Calculations on the Σ55 (9-52)[11-2] symmetric tilt grain boundary in fcc Ir with PBEsol + spin-orbit coupling + Landauer transport (remark: the same calculation in r2SCAN missed its lab check) yield a RA of 0.638 fΩ m², an average reflection probability R of 55.3 % and a Landauer–Büttiker conductance per unit area of 0.8663 ×10¹⁵ S/m².
With LAK + Landauer transport, we obtain for the fcc Rh(111) / 14.2 O atoms per nm² / fcc Rh(111) junction (listed from the bottom up, close-packed rows parallel, the two leads twinned) (remark: the same calculation in r2SCAN missed its lab check on sharp joins of pure metals; an idealized interface; a lower structure may exist) a RA of 0.763 fΩ m², an average reflection probability R of 62.8 % and a Landauer–Büttiker conductance per unit area of 0.8234 ×10¹⁵ S/m².
With PBEsol + Landauer transport, we obtain for the Σ7 (41-50) twin boundary in WC-type WC (remark: the same calculation in r2SCAN missed its lab check on pure metals' clean boundaries) a RA of 6.46 fΩ m², an average reflection probability R of 66.0 % and a Landauer–Büttiker conductance per unit area of 0.1022 ×10¹⁵ S/m².
Calculations on the Σ39 (752)[-111] symmetric tilt grain boundary in bcc Nb with LAK + Landauer transport (remark: the same calculation in r2SCAN missed its lab check) yield a RA of 0.609 fΩ m², an average reflection probability R of 53.0 % and a Landauer–Büttiker conductance per unit area of 0.8696 ×10¹⁵ S/m².
Calculations on the fcc copper (111) junction containing 12 silicon atoms per square nanometre at the interface (written from bottom to top, close-packed rows parallel, upper lead a twin of the lower) with r2SCAN + Landauer transport (remark: this method missed its lab check on sharp joins of pure metals; an idealized interface; a lower structure may exist) yield a RA of 0.410 fΩ m², an average reflection probability R of 31.4 % and a Landauer–Büttiker conductance per unit area of 0.7653 ×10¹⁵ S/m².
Calculations on the Σ37 (750)[001] symmetric tilt grain boundary in bcc Ta with LAK + Landauer transport (remark: the same calculation in r2SCAN missed its lab check) yield a RA of 0.582 fΩ m², an average reflection probability R of 48.9 % and a Landauer–Büttiker conductance per unit area of 0.8403 ×10¹⁵ S/m².
Calculations on the fcc Rh(111) / about 5 Å of melt-quenched TiN / fcc Rh(111) junction (mean of 3 small samples, listed from the bottom up, close-packed rows parallel, the two leads aligned) with r2SCAN + Landauer transport (remark: this method missed its lab check on sharp joins of pure metals; a learned potential made the glass; the film has reacted with the leads) yield a RA of 3.38 fΩ m².
Calculations on the asymmetric 24° (-2 -8 10 5)/(-11 5 6 3) grain boundary in hcp Ru with r2SCAN + Landauer transport (remark: this method missed its lab check) yield a RA of 0.761 fΩ m², an average reflection probability R of 53.7 % and a Landauer–Büttiker conductance per unit area of 0.7057 ×10¹⁵ S/m².
With r2SCAN + Landauer transport, we obtain for the MnP-type NiSi(010) / 3.5 F atoms per nm² / MnP-type NiSi(010) junction (listed from the bottom up, close-packed rows parallel) (remark: this method missed its lab check on sharp joins of pure metals; an idealized interface) a RA of 1.54 fΩ m², an average reflection probability R of 46.2 % and a Landauer–Büttiker conductance per unit area of 0.2999 ×10¹⁵ S/m².
With r2SCAN + Landauer transport, we obtain for the Σ3 (11-1)/(-1-15) [1-10] asymmetric tilt grain boundary in silver, fcc phase (remark: this method missed its lab check; a lower structure may exist; may depend on the cell's size; the boundary is a wide layer) a RA of 0.146 fΩ m², an average reflection probability R of 11.3 % and a Landauer–Büttiker conductance per unit area of 0.7702 ×10¹⁵ S/m².
Calculations on the fcc Ir(111) / Si-terminated fluorite NiSi2(111) junction (layers listed bottom to top, 13:7 commensurate supercell, up to 1.4% strain, close-packed directions misaligned by 5° between successive crystals) with r2SCAN + Landauer transport (remark: this method missed its lab check on sharp joins of pure metals; an idealized interface) yield a RA of 2.46 fΩ m², a mean electron reflectance for upward incidence from the lower Ir of 84.7 %, an average reflection probability of electrons arriving from the overlying NiSi2 of 54.2 % and a Landauer–Büttiker conductance per unit area of 0.2823 ×10¹⁵ S/m².
With LAK + Landauer transport, we obtain for the symmetric tilt grain boundary (307)[010] of C11b-type MoSi2 (remark: the same calculation in r2SCAN missed its lab check on pure metals' clean boundaries; sensitive to the cell, as the crystal has few channels) a RA of 11.6 fΩ m², an average reflection probability R of 58.4 % and a Landauer–Büttiker conductance per unit area of 0.05025 ×10¹⁵ S/m².
Calculations on the interface between two L1_2-Al3Sc(111) slabs with 11.5 interfacial F atoms per nm² (written from bottom to top, close-packed rows parallel, upper lead a twin of the lower) with r2SCAN + Landauer transport (remark: this method missed its lab check on sharp joins of pure metals; an idealized interface; a lower structure may exist) yield a RA of 3.57 fΩ m², an average reflection probability R of 65.8 % and a Landauer–Büttiker conductance per unit area of 0.1843 ×10¹⁵ S/m².
Calculations on the CsCl-type RuAl(110) / C11b MoSi2(110) junction (layers listed bottom to top, 11:8 commensurate supercell, up to 2.1% strain, close-packed directions misaligned by 13° between successive crystals) with LAK + Landauer transport (remark: the same calculation in r2SCAN missed its lab check on sharp joins of pure metals; an idealized interface; sensitive to the cell, as the crystal has few channels) yield a RA of 12.2 fΩ m², an average reflection probability for electrons incident from the lower RuAl of 95.7 %, an average reflection probability of electrons arriving from the overlying MoSi2 of 44.0 % and a Landauer–Büttiker conductance per unit area of 0.05718 ×10¹⁵ S/m².
Calculations on the CsCl-type NiAl Σ3 (22-1)/(001)[1-10] asymmetric tilt boundary with LAK + Landauer transport (remark: the same calculation in r2SCAN missed its lab check on pure metals' clean boundaries) yield a RA of 0.781 fΩ m², an electron reflection coefficient R (mean), (22-1) side incidence of 46.5 %, an electron reflection coefficient R (mean), (001) side incidence of 42.1 % and a Landauer–Büttiker conductance per unit area of 0.5669 ×10¹⁵ S/m².
With PBEsol + Landauer transport, we obtain for the Σ83 (735)[11-2] symmetric tilt grain boundary in rock-salt TaC (remark: the same calculation in r2SCAN missed its lab check on pure metals' clean boundaries) a RA of 1.39 fΩ m², an average reflection probability R of 60.8 % and a Landauer–Büttiker conductance per unit area of 0.4362 ×10¹⁵ S/m².
Calculations on the Σ17 (410)[001] symmetric tilt grain boundary in CsCl-type RhAl with r2SCAN + Landauer transport (remark: this method missed its lab check on pure metals' clean boundaries) yield a RA of 1.85 fΩ m², an average reflection probability R of 45.9 % and a Landauer–Büttiker conductance per unit area of 0.2483 ×10¹⁵ S/m².
Calculations on the (21-32) TB in hcp-Zr with PBEsol + Landauer transport (remark: the same calculation in r2SCAN missed its lab check) yield a RA of 2.92 fΩ m², an average reflection probability R of 60.8 % and a Landauer–Büttiker conductance per unit area of 0.2084 ×10¹⁵ S/m².
With PBEsol + Landauer transport, we obtain for the bcc Mo(110) / 12.5 N atoms per nm² / bcc Mo(110) junction (listed from the bottom up, close-packed rows parallel) (remark: the same calculation in r2SCAN missed its lab check on sharp joins of pure metals; an idealized interface) a RA of 1.18 fΩ m², an average reflection probability R of 58.5 % and a Landauer–Büttiker conductance per unit area of 0.4958 ×10¹⁵ S/m².
With PBEsol + Landauer transport, we obtain for the Si-terminated fluorite NiSi2(111) / 3.2 O atoms per nm² / Si-terminated fluorite NiSi2(111) junction (listed from the bottom up, close-packed rows parallel, the two leads twinned) (remark: the same calculation in r2SCAN missed its lab check on sharp joins of pure metals; an idealized interface) a RA of 5.31 fΩ m², an average reflection probability R of 76.4 % and a Landauer–Büttiker conductance per unit area of 0.1439 ×10¹⁵ S/m².
With PBEsol + Landauer transport, we obtain for the Σ55 (9-52)[11-2] symmetric tilt grain boundary in bcc W (remark: the same calculation in r2SCAN missed its lab check) a RA of 1.47 fΩ m², an average reflection probability R of 57.7 % and a Landauer–Büttiker conductance per unit area of 0.3915 ×10¹⁵ S/m².
Calculations on the Si-terminated fluorite NiSi2(111) / 7 atomic planes of Ta-terminated rock-salt TaN(111) / Si-terminated fluorite NiSi2(111) junction (listed from the bottom up, matched at 3:4:3 surface cells, strained by up to 3%, each crystal's close-packed rows turned from the last one's by 30° then 30°, the two leads aligned) with r2SCAN + Landauer transport (remark: this method missed its lab check on sharp joins of pure metals; an idealized interface) yield a RA of 5.10 fΩ m², an average reflection probability R of 77.3 % and a Landauer–Büttiker conductance per unit area of 0.1515 ×10¹⁵ S/m².
With LAK + Landauer transport, we obtain for the bcc Mo(110) / one sheet of graphene / CsCl-type NiAl(110) junction (bottom first, surface-cell ratio 19:26:12, strained no more than 2.5%, each crystal rotated 5° then 8° from the previous one measured between close-packed rows, zigzag rows of the sheet) (remark: the same calculation in r2SCAN missed its lab check on sharp joins of pure metals; an idealized interface) a RA of 13.4 fΩ m², a mean electron reflectance for upward incidence from the lower Mo of 93.6 %, an average reflection probability of electrons arriving from the overlying NiAl of 93.2 % and a Landauer–Büttiker conductance per unit area of 0.06986 ×10¹⁵ S/m².
Calculations on the L12 Al3Sc(111) / 7 atomic planes of N-terminated rock-salt TaN(111) / L12 Al3Sc(111) junction (bottom/middle/top, surface cell ratio 4:13:4, ε_max = 2.1%, in-plane rotation of close-packed rows between adjacent crystals 14° (lower interface), 14° (upper interface), leads co-oriented) with r2SCAN + Landauer transport (remark: this method missed its lab check on sharp joins of pure metals; an idealized interface) yield a RA of 11.0 fΩ m², an average reflection probability R of 85.5 % and a Landauer–Büttiker conductance per unit area of 0.07791 ×10¹⁵ S/m².